DFT results

1. wurtzite Zn$_{0.67}$Mg$_{0.33}$O doped with Sc (12.5% of cation sites), charge-compensated by cation vacancies (6.25% of cation sites), zero stress, one Zn$_{23}$Mg$_{16}$Sc$_6$O$_{48}$ special quasirandom structure (SQS), single-domain: r2SCAN+rVV10 (remark: this method missed its lab check; uncertain, as one strain is very soft; functionals disagree widely) 33 component of the piezoelectric strain tensor d 410.8 pm/V
2. polar Pca2₁ Hf$_{0.5}$Zr$_{0.5}$O$_2$ with cation-site fractions of 6.25% Mg and 6.25% W, at zero stress, single quasirandom Hf$_{14}$Zr$_{14}$Mg$_2$W$_2$O$_{64}$ supercell without domain walls, tensor axes: 1 long axis, 3 along P (P = 0 in fluorite): LDA (remark: not checked against measurements) 33 component of the piezoelectric strain tensor d -3.0 pm/V, 31 component of the piezoelectric strain tensor d -2.5 pm/V, 32 component of the piezoelectric strain tensor d -1.8 pm/V, 15 component of the piezoelectric strain tensor d -2.6 pm/V, 24 component of the piezoelectric strain tensor d 8.7 pm/V, clamped-film piezoelectric coefficient d33,f along c -4.41 pm/V
3. polar orthorhombic (Pca21) Hf0.5Zr0.5O2 with Al on 3.12% of the cation sites and P on 3.12% of the cation sites, stress-free, one quasi-random Hf15Zr15AlPO64 cell, single domain, axis 1 the long one and 3 along the polarization as counted from fluorite: HSE06 (remark: not checked against measurements; uncertain, as one strain is very soft) 33 component of the piezoelectric strain tensor d -2.1 pm/V, 31 component of the piezoelectric strain tensor d -8.9 pm/V, 32 component of the piezoelectric strain tensor d -2.4 pm/V, 15 component of the piezoelectric strain tensor d -10.2 pm/V, 24 component of the piezoelectric strain tensor d 4.4 pm/V